Calculated properties

SrSO$_3$ (strontium sulfite) [P2$_1$/m, no. 11], neutral O monovacancy (V$_{O}$) (site 1 of 2), calculated in a cell of 30 atoms by HSE06@PBE -> theoretical widest gap near the Fermi level 4.258 eV, theoretical gap between filled and empty levels 4.258 eV
Ge$_2$SiN$_4$ [Pm, no. 6], neutral N monovacancy (V$_{N}$) (site 6 of 8), calculated in a cell of 28 atoms by LDA -> theoretical widest gap near the Fermi level 0.844 eV, theoretical gap between filled and empty levels 0.000 eV
ordered In$_{0.6}$Al$_{0.4}$As [Cm, no. 8], neutral As monovacancy (V$_{As}$) (site 1 of 5), calculated in a cell of 30 atoms by GGA-PBE -> theoretical widest gap near the Fermi level 0.403 eV, theoretical gap between filled and empty levels 0.000 eV
Li$_4$NI [R$\bar{3}$m, no. 166] by GGA-PBEsol -> theoretical widest gap near the Fermi level 1.652 eV, theoretical gap between filled and empty levels 1.652 eV
ordered Mg$_{0.5}$Cd$_{0.5}$F$_2$ [Cmmm, no. 65], biaxially strained by +1.5% in the (010) plane (tetragonal {110}) by revPBE+D3(BJ) -> theoretical widest gap near the Fermi level 4.306 eV, theoretical gap between filled and empty levels 4.306 eV
InAl$_3$NAs$_3$ [Cm, no. 8] by PBE+D3(BJ) -> theoretical widest gap near the Fermi level 0.499 eV, theoretical gap between filled and empty levels 0.499 eV
Li6ZnO4 [P42/nmc] by GGA-PBEsol -> theoretical widest gap near the Fermi level 3.499 eV, theoretical gap between filled and empty levels 3.499 eV
ordered Sr$_{0.25}$Ca$_{0.75}$F$_2$ [Pm$\bar{3}$m, no. 221] by HSE06@PBE -> theoretical widest gap near the Fermi level 9.264 eV, theoretical gap between filled and empty levels 9.264 eV
In$_4$GaSc$_3$N$_8$ [P3m1, no. 156] by HSEsol -> theoretical widest gap near the Fermi level 1.792 eV, theoretical gap between filled and empty levels 1.792 eV
Mg3HgS3Se [Pm], neutral Hg vacancy, 32-atom cell by GGA-PBEsol -> theoretical widest gap near the Fermi level 1.356 eV, theoretical gap between filled and empty levels 1.356 eV
YScInN3 [I4mm] by rev-vdW-DF2 -> theoretical widest gap near the Fermi level 0.648 eV, theoretical gap between filled and empty levels 0.648 eV
W$_2$MoS$_5$Se, neutral S-on-W antisite defect (S$_{W}$) (next to 5 S and 1 Se) in a sheet, calculated in a cell of 27 atoms by GGA-PBEsol (remark: doubtful) -> theoretical widest gap near the Fermi level 0.403 eV